Computed values

Cd3Sb2O8 in I41/a, temperature: 300
functional: Boltzmann equation in r2SCAN
mean lattice thermal conductivity in r2SCAN at 300 K: 1.76 W/(m K)
lattice thermal conductivity in its worst direction at 300 K by the Boltzmann equation in r2SCAN: 1.67 W/(m K)
ratio of the best direction's lattice thermal conductivity to the worst's at 300 K by the Boltzmann equation in r2SCAN: 1.16
mean width of the phonons, as a share of their frequency, in r2SCAN at 300 K: 3.9 %
share of the lattice thermal conductivity that is tunnelling between modes at 300 K by the Boltzmann equation in r2SCAN: 33.32 %

Zn2AlTaN4 in I-4, temperature: 300
functional: Boltzmann equation in r2SCAN
mean lattice thermal conductivity in r2SCAN at 300 K: 46.7 W/(m K)
lattice thermal conductivity in its worst direction at 300 K by the Boltzmann equation in r2SCAN: 46.18 W/(m K)
ratio of the best direction's lattice thermal conductivity to the worst's at 300 K by the Boltzmann equation in r2SCAN: 1.04
mean width of the phonons, as a share of their frequency, at 300 K by the Boltzmann equation in r2SCAN: 0.94 %
share of the lattice thermal conductivity that is tunnelling between modes at 300 K by the Boltzmann equation in r2SCAN: 0.25 %

ordered AlSb0.5As0.5 in I-42d, temperature: 300
functional: Boltzmann equation in r2SCAN
mean lattice thermal conductivity in r2SCAN at 300 K: 43.7 W/(m K)
lattice thermal conductivity in its worst direction at 300 K by the Boltzmann equation in r2SCAN: 40.73 W/(m K)
ratio of the best direction's lattice thermal conductivity to the worst's at 300 K by the Boltzmann equation in r2SCAN: 1.11
mean width of the phonons, as a share of their frequency, at 300 K by the Boltzmann equation in r2SCAN: 0.20 %
share of the lattice thermal conductivity that is tunnelling between modes at 300 K by the Boltzmann equation in r2SCAN: 1.00 %

MgZn2O3 in Imm2, temperature: 300
functional: Boltzmann equation in r2SCAN
mean lattice thermal conductivity in r2SCAN at 300 K: 34.5 W/(m K)
lattice thermal conductivity in its worst direction at 300 K by the Boltzmann equation in r2SCAN: 29.74 W/(m K)
ratio of the best direction's lattice thermal conductivity to the worst's at 300 K by the Boltzmann equation in r2SCAN: 1.37
mean width of the phonons, as a share of their frequency, at 300 K by the Boltzmann equation in r2SCAN: 1.00 %
share of the lattice thermal conductivity that is tunnelling between modes at 300 K by the Boltzmann equation in r2SCAN: 0.00 %